When the reaction ScBr⁺(g) → Sc(g) + Br⁺(g) is calculated with ωB97M-V//ωB97X-D3(BJ) (remark: not checked against measurements; includes a large, rough spin-orbit shift), the dissociation energy at 0 K is 9.03 eV.
When the reaction N-H* + Ru(EtCp)(dmpd) → N-Ru(dmpd)* + EtCpH (Ru(EtCp)(dmpd) = (2,4-dimethylpentadienyl)(ethylcyclopentadienyl)ruthenium) at a full inhibitor layer of butanal (bound by butanal → C4H8O*; 0.9 per nm²) on amorphous Si$_{3}$N$_{4}$ with 4.3×10¹⁴ cm⁻² NH$_{2}$ and 4.3×10¹⁴ cm⁻² NH (simulation cell cross-section 1.16 nm²) is calculated with r2SCAN+rVV10 (remark: not checked against measurements; its edge-sharing tetrahedra may be unusually reactive; one patch of a glass that a learned potential made; the slab has a lower form), the transition-state energy (relative to the separated reactants) is 1.04 eV, the shift of the transition-state energy by the inhibitor (inhibited less uninhibited surface, each at its best site) is -0.06 eV, the reaction energy (from the separated reactants to the adsorbed products) is 0.41 eV and the reaction energy (from the separated reactants to the separated products) is 1.95 eV.